- HfZr2Pd4Sb4 (I-42m, #121): r²SCAN calculated minimum direct band gap 1.20 eV, calculated Eg^SOC 0.65 eV
- AgBiZnF6 (P-31c): HSE06 calculated minimum direct band gap 4.62 eV, calculated Eg^SOC 4.10 eV, calculated direct band gap with SOC 4.12 eV
- KLiBiCl5 (C2/c): r2SCAN+rVV10 calculated minimum direct band gap 3.73 eV, calculated Eg^SOC 2.78 eV
- TeSe5 (C2, #5): HSE06 calculated minimum direct band gap 1.50 eV, calculated Eg^SOC 1.32 eV, calculated direct band gap with SOC 1.36 eV
- HgNbI6 (C2/m, #12): r2SCAN+rVV10 calculated minimum direct band gap 0.90 eV, calculated Eg^SOC 0.80 eV
- DyIBr2 (C2/m, #12): HSE06 (remark: 4f levels left out) calculated minimum direct band gap 4.41 eV, calculated Eg^SOC 3.92 eV, calculated direct band gap with SOC 4.28 eV
- copper arsenate (P-1, #2): HSE06 calculated minimum direct band gap 4.00 eV
- poitevinite (CuSO4·H2O): HSE06 calculated minimum direct band gap 4.27 eV
- Mg3FeO4 (C2/m, #12): HSE06 calculated minimum direct band gap 3.53 eV
- Ba6Sc2Al4O15 (P2/c, #13): HSE06 calculated minimum direct band gap 5.37 eV, calculated Eg^SOC 5.38 eV
- K3ZnMn2F9 (P-3m1): HSE06 calculated minimum direct band gap 4.94 eV
- CsLiHgF4 (P21/m): HSE06 calculated minimum direct band gap 4.53 eV, calculated Eg^SOC 4.39 eV, calculated direct band gap with SOC 4.39 eV
- silver metaborate (Cc, #9): GW (G0W0@r2SCAN) calculated minimum direct band gap 3.47 eV, quasiparticle weight at the valence band maximum 0.78, CBM quasiparticle weight Z 0.81, calculated Eg^SOC 3.40 eV, calculated direct band gap with SOC 3.46 eV
- HgIn2NpBr6 (R3, #146): r2SCAN+U calculated minimum direct band gap 1.01 eV, calculated Eg^SOC 0.96 eV
- RbPb2NpCl8 (Pmmm, #47): HSE06 calculated minimum direct band gap 3.21 eV
- C8H18N3OP (P-1, #2): HSE06 calculated minimum direct band gap 6.59 eV, calculated Eg^SOC 6.56 eV
- C6H9N5O4 (P-1, #2): HSE06 calculated minimum direct band gap 4.90 eV, calculated Eg^SOC 4.90 eV
- Ba4In2Te2S5 (P4/mbm, #127): HSE06 calculated minimum direct band gap 2.94 eV, calculated Eg^SOC 2.75 eV, calculated direct band gap with SOC 2.75 eV
- Na2SnSiS4 (Pmn21): HSE06 calculated minimum direct band gap 3.09 eV, calculated Eg^SOC 2.84 eV, calculated direct band gap with SOC 2.97 eV
- Na2PbNpS4 (P2/m, #10): HSE06 calculated minimum direct band gap 1.84 eV
- Rb3MnH8 (P63mc, #186): r²SCAN calculated minimum direct band gap 2.22 eV
- AgScTe2 (P-3m1, #164): GW (G0W0@r2SCAN) calculated minimum direct band gap 1.73 eV, quasiparticle weight at the valence band maximum 0.77, CBM quasiparticle weight Z 0.72, calculated Eg^SOC 0.78 eV, calculated direct band gap with SOC 1.47 eV
- C22H14Br2N2 (Pnc2, #30): HSE06 calculated minimum direct band gap 4.24 eV, calculated Eg^SOC 4.12 eV
- TiTaO4 (P21/c, #14): HSE06 calculated minimum direct band gap 1.91 eV, calculated Eg^SOC 1.74 eV
- Ag3SbSe2S2 (C2, #5): HSE06 calculated minimum direct band gap 1.07 eV, calculated Eg^SOC 1.06 eV, calculated direct band gap with SOC 1.06 eV
- C14H10N2O9Zn (C2/c): HSE06 calculated minimum direct band gap 4.37 eV, calculated Eg^SOC 4.37 eV
- Rb2CaBe2S4 (C2/m, #12): HSE06 calculated minimum direct band gap 3.98 eV, calculated Eg^SOC 3.94 eV
- K2YBiTe4 (P2/m): HSE06 calculated minimum direct band gap 2.26 eV, calculated Eg^SOC 1.51 eV, calculated direct band gap with SOC 1.51 eV
- LiGaF4 (Cmmm, #65): HSE06 calculated minimum direct band gap 8.16 eV, calculated Eg^SOC 8.16 eV
- TiNb3S6 (P6322): HSE06 calculated minimum direct band gap 0.60 eV
- C16H19NO3 (P-1, #2): r2SCAN+rVV10 calculated minimum direct band gap 3.83 eV
- Cs3Cr2O8H (C2/m, #12): HSE06 calculated minimum direct band gap 4.42 eV, calculated Eg^SOC 4.37 eV